DFT results

Q: What does PBEsol on r2SCAN+rVV10 geometries give for a (110)-oriented BaTiO₃/BaZrO₃ perovskite superlattice (1/1 periodicity in cation planes, stress-free P4mm structure, pseudocubic frame with a ≤ b) (remark: not checked against measurements)?
A: The average BEC of Ba along a is 2.74 e, the ⟨Z*_bb⟩ of Ba is 2.74 e, the mean Born effective charge Z*_cc of Ba is 2.82 e, the average BEC of Zr along a is 6.57 e, the ⟨Z*_bb⟩ of Zr is 6.57 e and the mean Born effective charge Z*_cc of Zr is 6.03 e.

Q: What does PBEsol on r2SCAN+rVV10 geometries give for perovskite BaTiO₃ with 2 substitutional In_Ti and 1 V_O in 8 formula units (lowest-energy configuration found, zero stress, space group P1, pseudocubic axes with a ≤ b ≤ c) (remark: not checked against measurements)?
A: The average BEC of Ba along a is 2.73 e, the ⟨Z*_bb⟩ of Ba is 2.74 e, the mean Born effective charge Z*_cc of Ba is 2.87 e, the average BEC of In along a is 4.09 e, the ⟨Z*_bb⟩ of In is 4.09 e and the mean Born effective charge Z*_cc of In is 4.18 e.

Q: What does PBEsol on r2SCAN+rVV10 geometries give for perovskite BaTiO₃ with 2 substitutional Na_Ba and 1 V_O in 8 formula units (lowest-energy ordering sampled, stress-free Pm structure, pseudocubic axes labeled so that a ≤ b ≤ c) (remark: not checked against measurements)?
A: The average BEC of Ba along a is 2.69 e, the ⟨Z*_bb⟩ of Ba is 2.74 e, the mean Born effective charge Z*_cc of Ba is 2.81 e, the average BEC of Na along a is 1.09 e, the ⟨Z*_bb⟩ of Na is 1.27 e and the mean Born effective charge Z*_cc of Na is 1.14 e.

Q: What does PBEsol on r2SCAN+rVV10 geometries give for perovskite BaTiO₃ with 1 substitutional Mg_Ti and 1 V_O in 8 formula units (zero-stress geometry with Cm symmetry, lowest-energy atomic arrangement found, axes chosen so that a_pc ≤ b_pc ≤ c_pc) (remark: not checked against measurements)?
A: The average BEC of Ba along a is 2.69 e, the ⟨Z*_bb⟩ of Ba is 2.69 e, the mean Born effective charge Z*_cc of Ba is 2.91 e, the average BEC of Ti along a is 6.20 e, the ⟨Z*_bb⟩ of Ti is 6.20 e and the mean Born effective charge Z*_cc of Ti is 5.41 e.